Simulation summary

formula  system  functional  pair binding energy (positive = bound) for Mg$_{Ga}^{-}$ + Li$_{i}^{+}$ -> (Mg$_{Ga}$-Li$_{i}$)$^{0}$ [eV]
GaN  Li–Mg complex (Li$_{i}$–Mg$_{Ga}$)  r2SCAN  0.59